{"formula": "cubic scandium trifluoride", "xc": "DFT (r2SCAN)", "calculated Eg^dir [eV]": 7.50}
{"formula": "TiTa2C3", "sg": "Immm", "case": "dilute Sb solute", "xc": "DFT (r2SCAN)", "ΔH_sol(Sb) [eV]": 5.05, "heat of solution of antimony at its solubility limit [eV]": 5.05, "change in supercell volume due to one Sb atom [Å³]": 6.6}
{"formula": "scandium phosphide ScP5", "sg": "P2_1/m, no. 11", "xc": "G0W0 from r2SCAN", "calculated G₀W₀ gap [eV]": 0.62}
{"formula": "Rh2HfAl", "sg": "I4/mmm", "case": "(112) surface", "xc": "the study of adsorption in HSE06+D4 (starting from r2SCAN's structures)", "H adsorption energy (HSE06+D4) [eV]": -0.77, "S adsorption energy (HSE06+D4) [eV]": -2.32, "HSE06+D4 adsorption energy difference (H minus S) [eV]": 1.55}
{"formula": "Pt-Pb compound PtPb2", "sg": "I4/mcm, no. 140", "case": "(211) surface", "xc": "r2SCAN+rVV10", "vacuum work function [eV]": 4.07}
{"formula": "rubidium zinc bromide RbZnBr3", "sg": "C2/c, no. 15", "xc": "r2SCAN+rVV10", "density [g/cm^3]": 4.04, "decomposition energy (negative if stable) [meV/atom]": 51, "cohesive energy (E_coh) [eV/atom]": 2.78}
{"formula": "LiHf3Se6", "sg": "P-3m1", "xc": "rev-vdW-DF2", "ΔEf [eV/atom]": -1.34}
{"formula": "MgNi7B16O32", "sg": "C2, no. 5", "xc": "r2SCAN+U", "modulus of rigidity (G) [GPa]": 124, "elastic modulus [GPa]": 309}
{"formula": "magnesium cadmium telluride Mg2CdTe3", "sg": "Cc, no. 9", "xc": "DD-RSH-CAM with spin-orbit coupling", "calculated band-gap energy [eV]": 2.95}
{"formula": "spinel cobalt(II,III) sulfide", "xc": "BEEF-vdW", "calculated band-gap energy [eV]": 0.07}
{"formula": "Li-Ag-Al compound Li2Ag6Al", "sg": "P4_2/mnm, no. 136", "case": "(001) surface", "xc": "DFT (r2SCAN)", "specific surface energy [J m⁻²]": 0.97}
{"formula": "CrGe2O6", "sg": "P4_2/mnm, no. 136", "xc": "r2SCAN+U", "remark": "the magnetic order is undecided", "net magnetization [Bohr magnetons per atom]": 0.00}
{"formula": "Sc-Zr-Co compound ScZr3Co2", "sg": "Cmme, no. 67", "xc": "DFT (r2SCAN)", "ΔEf [eV/atom]": -0.15}
{"formula": "Hg27S26Cl", "sg": "F-43m, no. 216", "xc": "HSEsol", "net magnetization [Bohr magnetons per atom]": 0.00}
{"formula": "ZnSn(BO3)2", "sg": "R-3, no. 148", "xc": "the study of doping limits (r2SCAN+rVV10, against HSE06's band edges)", "upper limit of the Fermi level under n-type doping, measured down from the CBM [eV]": 0.774, "VBM-referenced Fermi energy at the hole-doping limit [eV]": 1.89}
{"formula": "zinc hafnium nitride ZnHfN2", "sg": "Pna2_1, no. 33", "case": "(011) surface", "xc": "r2SCAN+rVV10", "remark": "may be polar", "specific surface energy [J m⁻²]": 2.14}
{"formula": "titanium vanadium oxide TiV2O4", "sg": "P-1, no. 2", "case": "(11-2) surface", "xc": "r2SCAN+U+rVV10", "specific surface energy [J m⁻²]": 1.41}
{"formula": "Ra-Bi compound Ra11Bi10", "sg": "Immm, no. 71", "xc": "r2SCAN+rVV10", "volume [Å³/atom]": 44.6}
{"formula": "BeZnSi2P4", "sg": "I-4, no. 82", "xc": "DFT (r2SCAN)", "density [g/cm^3]": 2.97, "decomposition energy (negative if stable) [meV/atom]": 10, "cohesive energy (E_coh) [eV/atom]": 3.94}
{"formula": "Y-Ni-Cd compound Y12Ni6Cd", "sg": "Im-3, no. 204", "xc": "DFT (r2SCAN)", "remark": "the magnetic order is undecided", "net magnetization [Bohr magnetons per atom]": 0.10}
{"formula": "Ti5TaC5", "sg": "C2/m", "case": "element: H", "xc": "DFT (r2SCAN)", "average binding energy of interstitial H [eV]": 0.74, "volumetric strain ΔV/V0 due to filling with H [%]": 0.0}
{"formula": "NaAgBi", "sg": "P4/nmm", "xc": "r2SCAN+rVV10", "ΔEf [eV/atom]": -0.17}
{"formula": "Ta3N5", "sg": "Cmcm", "case": "interstitial Se", "xc": "the study of a defect (r2SCAN, against HSE06's band edges)", "E_f(defect) at EF = (EV + EC)/2 for the most favorable chemical potentials [eV]": 3.53, "ΔEf of the interstitial (EF at mid-gap, μ of the pure element) [eV]": 2.86}
{"formula": "Y-Fe-Ru compound Y3Fe2Ru4", "sg": "P-1, no. 2", "xc": "r2SCAN+rVV10", "E_surf for the lowest-energy termination of the most easily formed face [J m⁻²]": 1.60, "work function of the most stable termination of the lowest-energy surface [eV]": 3.32}